Simulation summary

HSE06 (partly with r2SCAN force constants) + T-matrix and Boltzmann transport predicts that Na on C's site in 4H-SiC (P63mc) (4H polytype, hexagonal (h) C site, charge +2, 1 unpaired electron, Na relaxed off the site, like an interstitial beside a vacancy, no free-carrier scattering, 1e20 defects/cm³, averaged over directions) (remark: the same calculation in r2SCAN missed its lab check on dopants that give free carriers; the defect's scattering is probably a little low; leaves out scattering by the defect's spin or reorientation; may not be converged in the phonon mesh; from a small supercell, whose images affect the defect strongly; rough, as a distortion around the defect is nearly unstable) has a lattice contribution to the thermal conductivity at 200 K of 201 W/mK, a lattice contribution to the thermal conductivity at 400 K of 113 W/mK and a lattice contribution to the thermal conductivity at 600 K of 84.3 W/mK.